Simulation summary

GGA-PBEsol predicts that B1 SrO with 1 substitutional Ba on the Sr sublattice per 16-formula-unit supercell (stress-free, space group Im-3m, pseudocubic axes a ≤ b ≤ c) (remark: the same calculation in PBEsol on the r2SCAN+rVV10 structure missed its lab check) has an a-axis high-frequency permittivity ε$_∞$ of 3.90, a relative permittivity at optical frequencies for E ∥ b of 3.90 and an electronic (ion-clamped) permittivity along c of 3.90.
r2SCAN-D4//ωB97X-D3(BJ) predicts that the gas-phase oxidative addition Ir(acac)(cod) + CH4 → IrH(acac)(CH3)(cod) (acac: acetylacetonate, cod: 1,5-cyclooctadiene) (remark: the same calculation in ωB97M-V missed its lab check on activation energies) has an activation enthalpy ΔH‡ at 298 K for the singlet pathway from isolated reactants of 117.3 kJ/mol.